DFT results

DFT-HSE06 run on amorphous HfO2, Fe on Hf's site, mean over sites (remark: this method missed its lab check; a learned potential made the glass; only 1 of 6 sites gave a value) finished: vertical charge transition level above the VBM, charge 0 to +1 = -0.10 eV, vertical trap depth below the conduction band edge for q = 0 → +1 = 5.86 eV